Computed values

interstitial H near the interface of amorphous Al2O3 on amorphous In3GaZn2O8, 0.2 Å into the amorphous Al2O3 from interface 2, bonded to 1 O at charge +1, bonded to 1 Ga at charge -1 by DFT-r2SCAN (remark: one site in one model; one charge is only metastable; its depth differs with its charge; the same calculation in HSE06 missed its lab check) => (+1/-1) charge transition level above the VBM of amorphous In$_3$GaZn$_2$O$_8$ 2.57 eV